According to r²SCAN, tetragonal Ca2Ni3IrAs4 (space group #115) has a plasma frequency of 3.76 eV, a Fermi-surface rms average of vF of 4.10 ×10⁵ m/s, a product of resistivity and mean free path of 17.0 ×10⁻¹⁶ Ω m², a minimum plasma frequency of 3.33 eV, an ωp,max of 3.96 eV and a resistivity–mean free path product along the best axis of 15.3 ×10⁻¹⁶ Ω m².
At the r²SCAN level, tetragonal La2RhGa12 (space group #125) shows a plasma frequency of 3.30 eV, a Fermi-surface rms average of vF of 6.57 ×10⁵ m/s, a product of resistivity and mean free path of 31.6 ×10⁻¹⁶ Ω m², a minimum plasma frequency of 2.04 eV, an ωp,max of 3.78 eV and a resistivity–mean free path product along the best axis of 24.3 ×10⁻¹⁶ Ω m².
According to r²SCAN, Ti5Ga2Sn (space group I4/mcm) has a plasma frequency of 2.40 eV, a Fermi-surface rms average of vF of 2.36 ×10⁵ m/s, a product of resistivity and mean free path of 21.6 ×10⁻¹⁶ Ω m², a minimum plasma frequency of 2.33 eV, an ωp,max of 2.44 eV and a resistivity–mean free path product along the best axis of 20.5 ×10⁻¹⁶ Ω m².
According to r²SCAN, monoclinic PuNi4 (space group #12) has a plasma frequency of 2.43 eV, a Fermi-surface rms average of vF of 1.77 ×10⁵ m/s, a product of resistivity and mean free path of 20.0 ×10⁻¹⁶ Ω m², a minimum plasma frequency of 2.08 eV, an ωp,max of 2.75 eV and a resistivity–mean free path product along the best axis of 16.1 ×10⁻¹⁶ Ω m².
According to r²SCAN, tetragonal BaSc2Pt2 (space group #139) has a plasma frequency of 2.74 eV, a Fermi-surface rms average of vF of 3.15 ×10⁵ m/s, a product of resistivity and mean free path of 24.9 ×10⁻¹⁶ Ω m², a minimum plasma frequency of 2.11 eV, an ωp,max of 3.01 eV and a resistivity–mean free path product along the best axis of 22.2 ×10⁻¹⁶ Ω m².
At the r2SCAN+rVV10 level, Gd6CoTe2 (space group P-62m) shows a plasma frequency of 2.39 eV, a Fermi-surface rms average of vF of 2.72 ×10⁵ m/s, a product of resistivity and mean free path of 25.5 ×10⁻¹⁶ Ω m², a minimum plasma frequency of 1.64 eV, an ωp,max of 3.43 eV and a resistivity–mean free path product along the best axis of 13.2 ×10⁻¹⁶ Ω m².
At the r²SCAN level, tetragonal MgTi4Pt5 (space group #123) shows a plasma frequency of 4.55 eV, a Fermi-surface rms average of vF of 4.97 ×10⁵ m/s, a product of resistivity and mean free path of 12.5 ×10⁻¹⁶ Ω m², a minimum plasma frequency of 4.12 eV, an ωp,max of 4.75 eV and a resistivity–mean free path product along the best axis of 11.4 ×10⁻¹⁶ Ω m².
According to r²SCAN, tetragonal FeNiP (space group #129) has a plasma frequency of 3.02 eV, a Fermi-surface rms average of vF of 3.23 ×10⁵ m/s, a product of resistivity and mean free path of 19.0 ×10⁻¹⁶ Ω m², a minimum plasma frequency of 2.33 eV, an ωp,max of 3.31 eV and a resistivity–mean free path product along the best axis of 15.8 ×10⁻¹⁶ Ω m².
At the r²SCAN level, trigonal Ag5Bi2O6 (space group #162) shows a plasma frequency of 1.45 eV, a Fermi-surface rms average of vF of 2.03 ×10⁵ m/s, a product of resistivity and mean free path of 49.4 ×10⁻¹⁶ Ω m², a minimum plasma frequency of 1.38 eV, an ωp,max of 1.59 eV and a resistivity–mean free path product along the best axis of 43.3 ×10⁻¹⁶ Ω m².
According to r²SCAN, tetragonal TiIr2Pt (space group #123) has a plasma frequency of 5.41 eV, a Fermi-surface rms average of vF of 6.80 ×10⁵ m/s, a product of resistivity and mean free path of 11.9 ×10⁻¹⁶ Ω m², a minimum plasma frequency of 4.97 eV, an ωp,max of 5.62 eV and a resistivity–mean free path product along the best axis of 11.0 ×10⁻¹⁶ Ω m².
At the r2SCAN+rVV10 level, monoclinic In3Se2S2 (space group #12) shows a plasma frequency of 2.35 eV, a Fermi-surface rms average of vF of 5.85 ×10⁵ m/s, a product of resistivity and mean free path of 53.3 ×10⁻¹⁶ Ω m², a minimum plasma frequency of 1.04 eV, an ωp,max of 3.36 eV and a resistivity–mean free path product along the best axis of 25.8 ×10⁻¹⁶ Ω m².
According to r²SCAN, MgScSe2 (space group R-3m) has a plasma frequency of 3.51 eV, a Fermi-surface rms average of vF of 4.30 ×10⁵ m/s, a product of resistivity and mean free path of 17.8 ×10⁻¹⁶ Ω m², a minimum plasma frequency of 2.68 eV, an ωp,max of 3.86 eV and a resistivity–mean free path product along the best axis of 14.8 ×10⁻¹⁶ Ω m².
At the r²SCAN level, Sc3Ag2Ga (space group P4/mmm) shows a plasma frequency of 3.86 eV, a Fermi-surface rms average of vF of 4.26 ×10⁵ m/s, a product of resistivity and mean free path of 15.0 ×10⁻¹⁶ Ω m², a minimum plasma frequency of 3.23 eV, an ωp,max of 4.14 eV and a resistivity–mean free path product along the best axis of 13.5 ×10⁻¹⁶ Ω m².
At the r²SCAN level, orthorhombic Ti2PdAu2 (space group #63) shows a plasma frequency of 2.88 eV, a Fermi-surface rms average of vF of 3.18 ×10⁵ m/s, a product of resistivity and mean free path of 20.2 ×10⁻¹⁶ Ω m², a minimum plasma frequency of 2.77 eV, an ωp,max of 2.95 eV and a resistivity–mean free path product along the best axis of 17.1 ×10⁻¹⁶ Ω m².
According to r²SCAN, orthorhombic ZrAgInGa (space group #47) has a plasma frequency of 4.77 eV, a Fermi-surface rms average of vF of 7.25 ×10⁵ m/s, a product of resistivity and mean free path of 16.8 ×10⁻¹⁶ Ω m², a minimum plasma frequency of 3.91 eV, an ωp,max of 5.34 eV and a resistivity–mean free path product along the best axis of 13.0 ×10⁻¹⁶ Ω m².
At the r²SCAN level, tetragonal Sc5Ru4Hg (space group #123) shows a plasma frequency of 5.56 eV, a Fermi-surface rms average of vF of 6.15 ×10⁵ m/s, a product of resistivity and mean free path of 10.3 ×10⁻¹⁶ Ω m², a minimum plasma frequency of 4.93 eV, an ωp,max of 5.85 eV and a resistivity–mean free path product along the best axis of 9.25 ×10⁻¹⁶ Ω m².
According to r²SCAN, HfAl2Ge (space group I4/mmm) has a plasma frequency of 5.05 eV, a Fermi-surface rms average of vF of 6.74 ×10⁵ m/s, a product of resistivity and mean free path of 13.7 ×10⁻¹⁶ Ω m², a minimum plasma frequency of 4.74 eV, an ωp,max of 5.63 eV and a resistivity–mean free path product along the best axis of 11.6 ×10⁻¹⁶ Ω m².
According to r2SCAN+rVV10, Rb3NpV2Se6 (space group C2/m) has a plasma frequency of 0.37 eV, a Fermi-surface rms average of vF of 0.50 ×10⁵ m/s, a product of resistivity and mean free path of 188 ×10⁻¹⁶ Ω m², a minimum plasma frequency of 0.30 eV, an ωp,max of 0.41 eV and a resistivity–mean free path product along the best axis of 152 ×10⁻¹⁶ Ω m².
According to r²SCAN, monoclinic BaAu3Si2 (space group #12) has a plasma frequency of 3.27 eV, a Fermi-surface rms average of vF of 6.28 ×10⁵ m/s, a product of resistivity and mean free path of 30.4 ×10⁻¹⁶ Ω m², a minimum plasma frequency of 2.84 eV, an ωp,max of 3.87 eV and a resistivity–mean free path product along the best axis of 22.8 ×10⁻¹⁶ Ω m².
According to r²SCAN, Mg2Ag5Zn (space group Pbam) has a plasma frequency of 7.87 eV, a Fermi-surface rms average of vF of 12.3 ×10⁵ m/s, a product of resistivity and mean free path of 10.2 ×10⁻¹⁶ Ω m², a minimum plasma frequency of 7.68 eV, an ωp,max of 8.20 eV and a resistivity–mean free path product along the best axis of 9.44 ×10⁻¹⁶ Ω m².
According to r²SCAN, orthorhombic Mg4Ag5 (space group #71) has a plasma frequency of 7.28 eV, a Fermi-surface rms average of vF of 11.4 ×10⁵ m/s, a product of resistivity and mean free path of 11.0 ×10⁻¹⁶ Ω m², a minimum plasma frequency of 7.04 eV, an ωp,max of 7.54 eV and a resistivity–mean free path product along the best axis of 10.4 ×10⁻¹⁶ Ω m².
According to r²SCAN, trigonal SrGa2Si2 (space group #164) has a plasma frequency of 2.67 eV, a Fermi-surface rms average of vF of 6.23 ×10⁵ m/s, a product of resistivity and mean free path of 45.8 ×10⁻¹⁶ Ω m², a minimum plasma frequency of 2.18 eV, an ωp,max of 2.88 eV and a resistivity–mean free path product along the best axis of 40.5 ×10⁻¹⁶ Ω m².
According to r²SCAN, AuCu3-type ScIn3 has a plasma frequency of 6.17 eV, a Fermi-surface rms average of vF of 7.92 ×10⁵ m/s and a product of resistivity and mean free path of 11.4 ×10⁻¹⁶ Ω m².
At the r²SCAN level, tetragonal MgFe4Sn6 (space group #121) shows a plasma frequency of 2.00 eV, a Fermi-surface rms average of vF of 2.73 ×10⁵ m/s, a product of resistivity and mean free path of 35.9 ×10⁻¹⁶ Ω m², a minimum plasma frequency of 1.58 eV, an ωp,max of 2.18 eV and a resistivity–mean free path product along the best axis of 30.8 ×10⁻¹⁶ Ω m².